DFT results

r2SCAN+rVV10 gives BiMg2VO6 in Cmcm a magnetic moment of 0.0 μB/atom.

r²SCAN gives rhombohedral La2FeAlO6 in R-3 a magnetic moment of 0.0 μB/atom.